Computed values

Compound  Space group  Functional  States at the Fermi level [per eV per atom]
Hf2IrPd  C2/m  r2SCAN meta-GGA  0.65
Y3Pd2  R-3  r2SCAN meta-GGA  1.03
CuPd2Te4  C2/m  r2SCAN meta-GGA  0.57
Ba2PdPt4Ga3  P-4m2  r2SCAN meta-GGA  0.42
TiNiC  P-62m  r2SCAN meta-GGA  0.23
ZrCu6In6  Immm  r2SCAN meta-GGA  0.24
W3MoTe2Se2S4  P3m1  r2SCAN+rVV10  0.058
TiTa5Mo6  Immm  r2SCAN meta-GGA  0.88